Simulation summary

Task: estimate the r2SCAN on HSE06 geometries result for an oxygen divacancy in monoclinic zirconia [P2$_1$/c] (charge +1, spin 1/2, on the O site with 4 Zr at a mean 2.21 Å and the O site with 3 Zr at a mean 2.09 Å, about C1 symmetry, nucleus: Zr with 6 O at 2.03 to 2.26 Å, with the most spin) (remark: hardly checked against measurements for such a metal; much of the isotropic part may be the PAW potential's error; the isotropic part is numerically unsure by about 3 MHz; the orbital term is left out, and may be large; the isotropic part lacks core polarization; in a test radical the isotropic part was over 25% off the all-electron value).
Answer: isotropic hyperfine parameter a for zirconium-91 -68.6 MHz